With WC, we obtain for TiSiC$_{2}$ in P6$_{3}$mc (remark: doubtful: it includes the strain energy of another functional's geometry) a ΔH$_{f}$ of -0.1 eV/atom.